First-principles data

r2SCAN+rVV10 gives the reaction AlCH3(g) + H* → AlH(CH3)* (insertion in a surface bond) at a surface Si atom on H/3C-SiC(001)-2×1 (slab model with a 1.52 nm² lateral cell) a length of the new Al-Si bond in the product of 2.49 Å and a length of the new Al-H bond in the product of 1.59 Å.